First-principles data

HISS run on oxygen vacancy near the a-Al2O3/a-SiO2 interface, 2.1 Å into the amorphous Al2O3 from interface 1, at a site bonded to 3 Al (remark: one site in one model; shallow levels aren't counted; a lower structure may be missing) finished: lowest-formation-energy charge state with the Fermi level at the valence band edge of amorphous Al2O3 = 2 e, stable charge q with the Fermi energy at the amorphous Al2O3 conduction-band edge = 0.00 e